We ran PBE0-D3(BJ)//ωB97X-D3(BJ) on the gas-phase dissociative ionization e⁻ + Si(OtBu) → Si + OtBu⁺ (rearranged) + 2 e⁻ (remark: not checked against measurements) and found that its 0 K thermochemical threshold energy is 10.38 eV.
When an O atom (neighbours Ga at 1.85 Å (which has 4 O), Zn at 1.94 Å (4 O), In at 2.17 Å (5 O), In at 2.31 Å (5 O)) in low-density a-InGaZnO4 model with ρ = 4.75 g·cm⁻³ (defect-free, quenched sample 4, 1 eV broadening, energy scale calibrated to ZnO's measured peak) is calculated with r2SCAN with a full core hole (remark: such values missed their lab check; a learned potential made the glass), the E_onset (O K-edge, σ = 0.25 Mb) is 532.58 eV, the O K-edge XAS centroid (528–548 eV) is 538.57 eV, the O K-edge NEXAFS peak position (1st of 2) is 534.3 eV and the photon energy of O K-edge absorption peak 2 of 2 is 537.3 eV.